According to AMSET without the carriers' screening of phonons (r2SCAN's bands fitted to HSE06's, with spin-orbit coupling), GeSbTe in P3m1 (temperature: 900, bands: hse06, carriers: electrons, doping: 19) has a relative contribution of polar optical phonons to electron scattering in the pure crystal at 900 K of 61 %, a polar optical phonon scattering rate of electrons in the pure crystal at 900 K of 27.4 per ps, an electrical conductivity at an electron concentration of 10¹⁹ cm⁻³ and 900 K (AMSET) of 1299 S/cm and an n-type Seebeck coefficient S (10¹⁹ cm⁻³, 900 K, AMSET) of -118 μV/K. At the HSE06 level, chalcopyrite-type LiPN2 shows a heat of formation of -0.89 eV/atom. According to r2SCAN, Re2 Ti1 W3 in P-3m1 has a heat of formation of -0.22 eV/atom. At the r2SCAN level, Li4Al2Ti5Nb4O25 in P1 shows an εs of 38.1. According to HSE06, In3GaO6 in Ia-3 has a volume of 12.2 Å3/atom. According to r2SCAN, olivine iron thiogermanate has a shear modulus of elasticity of 30 GPa and an E-modulus of 78 GPa. According to r2SCAN, La6 O26 Sr21 in I4/mmm has a minimum ħω_p over polarizations of 2.22 eV, a median-to-maximum ratio of the plasma frequencies along the three principal axes of 1, a solar absorption efficiency of a flat surface of 61 %, a T_vis (daylight, 200 nm thick film) of 8 %, a localised surface plasmon Q factor (−ε1/ε2) for 555 nm light of 0.00 and a R at 555 nm of 8 %. According to r2SCAN+rVV10, Cs1 Mn1 Rb1 Te4 Zn2 in Ima2 has a bulk modulus B of 22 GPa. According to r2SCAN, Pd3 Pt1 Zn4 in I4/mmm has a shear modulus of elasticity of 64 GPa and an E-modulus of 171 GPa. At the DD-r2SCANH with spin-orbit coupling level, RbTaVO5F in Cc shows a calculated electronic band gap of 4.53 eV. At the r2SCAN level, Y5Cd2Bi in I4/mcm shows an electron group velocity at the Fermi surface of 2.24 10⁵ m/s. According to r2SCAN, Al1 B1 N2 in P-4m2 (temperature: 300, grain: 20) has a c-axis phonon thermal conductivity κph at T = 300 K (Boltzmann transport equation, r²SCAN meta-GGA) of 76.68 W/m·K. According to HSE06, B3 zinc monoxide (temperature: 300) has a lattice thermal conductivity along the c axis at 300 K (BTE, HSE06) of 59.62 W/m·K. Experiment gives ZnO (P63mc) a thermal conductivity of 54 W/(m K) (single crystal, along c, 300 K). According to rev-vdW-DF2, ordered Sn0.5Ge0.5Sb0.5P0.5 in P4mm has a heat of formation of 0.04 eV/atom. At the r2SCAN level, Be1 O8 P2 Sn1 in C2 shows a volume of 10.9 Å3/atom. According to r2SCAN+rVV10, Bi3 Na1 S5 in C2/c has a calculated electronic band gap of 1.53 eV.